Computed values

perovskite SrHfS3 (space group Pnma), (100) surface, 10.6 Å film by vdW-DF3-opt1 (remark: doubtful: it includes the strain energy of another functional's geometry) → surface energy γ 0.8 J m⁻²
LaPdIn₄ (space group Cmcm, no. 63), (110) surface plane, d_slab = 8.8 Å by DFT-r2SCAN → surface energy γ 0.9 J m⁻²
LiTaO2 (space group P63/mmc), (11-20) surface, 4.3 Å film by DFT-r2SCAN → surface energy γ 2.4 J m⁻²
CsLiCd₃O₄ (space group Cm, no. 8), (010) surface plane, d_slab = 3.7 Å by DFT-PBEsol → surface energy γ 0.4 J m⁻²